Calculated properties

| crystal | case | method | remark | binding energy of occupied level 13 (counted from the highest, with levels of like energy grouped) [eV] | binding energy of occupied level 14 (counted from the highest, with levels of like energy grouped) [eV] | binding energy of occupied level 15 (counted from the highest, with levels of like energy grouped) [eV] | binding energy of occupied level 16 (counted from the highest, with levels of like energy grouped) [eV] | binding energy of occupied level 17 (counted from the highest, with levels of like energy grouped) [eV] | binding energy of occupied level 18 (counted from the highest, with levels of like energy grouped) [eV] |
|---|---|---|---|---|---|---|---|---|---|
| gaseous Ta(NEt2)3 | name: tris(diethylamido)tantalum | G0W0@ωB97X-D3(BJ)//ωB97X-D3(BJ) | not checked against measurements | 14.2 | 14.3 | 15.3 | 15.7 | 15.9 | 16.3 |